- In2SeBr3Cl (Fmm2): SCAN+rVV10 energy of mixing from In2SeCl4 and In2SeBr4 in the I4/mmm structure 2.065 meV/atom
- In2SeBr2Cl2 (Fmmm): B1WC energy of mixing from In2SeCl4 and In2SeBr4 in the I4/mmm structure 0.414 meV/atom